PBE0-D3(BJ) on a saddle from the learned potential OrbMol-v2 run on ligand redistribution VCl4(g) + AlI3(g) → VCl3I(g) + AlClI2(g) (remark: not checked against measurements; DFT didn't confirm this saddle) finished: ΔEel(TS) vs. isolated reactants for the S = 1/2 path = -52.8 kJ/mol